Crystal; Symmetry; Method; Result
InTaCl6; R-3m; r²SCAN+rVV10; "Ta NQCC (absolute value) 83.3 MHz; Ta NQR frequency ν_NQR (highest line) 17.9 MHz; Cl-site V_zz 7.92 ×10²¹ V/m²; η_Q(Cl) 0.46; Cl NQCC (absolute value) 15.6 MHz; Cl NQR frequency ν_NQR (highest line) 8.09 MHz"
C16H12N2NiO8S4; P-1; r²SCAN+rVV10; "Ni NQCC (absolute value) 52.5 MHz; Ni NQR frequency ν_NQR (highest line) 26.3 MHz"
Ni2GaAl; P4/mmm; r2SCAN meta-GGA; "Ga NQCC (absolute value) 5.16 MHz; Ga NQR frequency ν_NQR (highest line) 2.58 MHz; Al-site V_zz 0.42 ×10²¹ V/m²; η_Q(Al) 0.00; Al NQCC (absolute value) 1.49 MHz; Al NQR frequency ν_NQR (highest line) 0.448 MHz"
Ti3NbIn2; P4/mmm; r2SCAN meta-GGA; "In NQCC (absolute value) 151 MHz; In NQR frequency ν_NQR (highest line) 25.1 MHz"